Calculated properties

Formula	Case	Functional	Remark	Closest boron–titanium contact distance [angstrom]
B substituting for one Ti atom 0.2 Å below the (100) surface of TiN	structural relaxation displaces boron from the site	rev-vdW-DF2	run without spin, though it may be magnetic	2.37